Mo(110), with half a layer of O in threefold hollows (2×1), surface O atom (bonded to 3 Mo, and to Mo of the adsorbate; 0.1 Å above the adsorbate-free surface's top heavy atom) beside intact adsorbed MoO2Cl2, coverage 0.89 per nm² by r2SCAN ΔSCF on r2SCAN+rVV10 geometries (remark: its lab check passed, but had no case like this; partly dissociated, with a bond stretched by over 18%) -> core-level O 1s binding energy (from the Fermi level, calibrated to one measured line) 530.79 eV
InGaZnO4 (amorphous, low density, 4.75 g/cm³), 12 O atoms (those within 4 Å of the defect) at an O vacancy (charge +2; the missing O was bonded to 3 In; nearest metals In at 2.2 Å, In at 2.3 Å, In at 2.6 Å, Ga at 3.3 Å and Zn at 3.7 Å) by r²SCAN (remark: not checked against measurements; a learned potential made the glass; includes a lasting rearrangement of the glass; without the cell's charged background, about 0.2 eV higher per unit of positive charge) -> mean initial-state O 1s binding-energy shift (relative to the same atoms without the defect) 0.32 eV